{"compound": "MgNbIr₂", "space_group": "I4/mmm", "method": "DFT-r2SCAN", "interband imaginary permittivity ε″ at 0.5 eV": 21, "interband imaginary permittivity ε″ at 0.75 eV": 12, "interband imaginary permittivity ε″ at 1 eV": 14, "interband imaginary permittivity ε″ at 1.25 eV": 17, "interband imaginary permittivity ε″ at 1.5 eV": 18, "interband imaginary permittivity ε″ at 2 eV": 24}
{"compound": "Pd₅Pt₄Si₄", "space_group": "I4/m", "method": "DFT-r2SCAN", "interband imaginary permittivity ε″ at 3 eV": 11, "interband imaginary permittivity ε″ at 5 eV": 7.4}
{"compound": "Ca₂LaAu₂", "space_group": "P2₁/m", "method": "DFT-r2SCAN", "interband imaginary permittivity ε″ at 3 eV": 5.1, "interband imaginary permittivity ε″ at 5 eV": 4.8}
{"compound": "La2Rh4PdSb3", "space_group": "P-4m2", "method": "DFT-r2SCAN", "interband imaginary permittivity ε″ at 0.5 eV": 52, "interband imaginary permittivity ε″ at 0.75 eV": 38, "interband imaginary permittivity ε″ at 1 eV": 32, "interband imaginary permittivity ε″ at 1.25 eV": 24, "interband imaginary permittivity ε″ at 1.5 eV": 22, "interband imaginary permittivity ε″ at 2 eV": 15}
{"compound": "CaPd₆Al₁₂", "space_group": "R3̄m", "method": "DFT-r2SCAN", "interband imaginary permittivity ε″ at 3 eV": 17, "interband imaginary permittivity ε″ at 5 eV": 5.6}
{"compound": "CaTa₃S₆", "space_group": "P6₃/mcm", "method": "DFT-r2SCAN", "interband imaginary permittivity ε″ at 0.5 eV": 0.59, "interband imaginary permittivity ε″ at 0.75 eV": 0.00, "interband imaginary permittivity ε″ at 1 eV": 0.00, "interband imaginary permittivity ε″ at 1.25 eV": 0.00, "interband imaginary permittivity ε″ at 1.5 eV": 0.00, "interband imaginary permittivity ε″ at 2 eV": 1.5}
{"compound": "AgCo₂Se₄", "space_group": "Fd3̄m", "method": "DFT-r2SCAN", "interband imaginary permittivity ε″ at 0.5 eV": 18, "interband imaginary permittivity ε″ at 0.75 eV": 28, "interband imaginary permittivity ε″ at 1 eV": 10, "interband imaginary permittivity ε″ at 1.25 eV": 13, "interband imaginary permittivity ε″ at 1.5 eV": 17, "interband imaginary permittivity ε″ at 2 eV": 16}
{"compound": "Ag₂InTeSe₄", "space_group": "I4̄m2", "method": "DFT-r2SCAN", "interband imaginary permittivity ε″ at 0.5 eV": 12, "interband imaginary permittivity ε″ at 0.75 eV": 24, "interband imaginary permittivity ε″ at 1 eV": 21, "interband imaginary permittivity ε″ at 1.25 eV": 17, "interband imaginary permittivity ε″ at 1.5 eV": 17, "interband imaginary permittivity ε″ at 2 eV": 15}
{"compound": "ZrMnCu₄", "space_group": "F4̄3m", "method": "DFT-r2SCAN", "interband imaginary permittivity ε″ at 0.5 eV": 48, "interband imaginary permittivity ε″ at 0.75 eV": 56, "interband imaginary permittivity ε″ at 1 eV": 37, "interband imaginary permittivity ε″ at 1.25 eV": 27, "interband imaginary permittivity ε″ at 1.5 eV": 23, "interband imaginary permittivity ε″ at 2 eV": 22}
{"compound": "LaNiAs", "space_group": "I4₁md", "method": "DFT-r2SCAN", "interband imaginary permittivity ε″ at 0.5 eV": 13, "interband imaginary permittivity ε″ at 0.75 eV": 15, "interband imaginary permittivity ε″ at 1 eV": 29, "interband imaginary permittivity ε″ at 1.25 eV": 24, "interband imaginary permittivity ε″ at 1.5 eV": 18, "interband imaginary permittivity ε″ at 2 eV": 15}
{"compound": "Sr₂Au₄ZnIn₃", "space_group": "P4̄m2", "method": "DFT-r2SCAN", "interband imaginary permittivity ε″ at 3 eV": 5.5, "interband imaginary permittivity ε″ at 5 eV": 5.2}
{"compound": "Sc2TiSnC", "space_group": "P4/mmm", "method": "DFT-r2SCAN", "interband imaginary permittivity ε″ at 0.5 eV": 16, "interband imaginary permittivity ε″ at 0.75 eV": 15, "interband imaginary permittivity ε″ at 1 eV": 13, "interband imaginary permittivity ε″ at 1.25 eV": 13, "interband imaginary permittivity ε″ at 1.5 eV": 12, "interband imaginary permittivity ε″ at 2 eV": 17}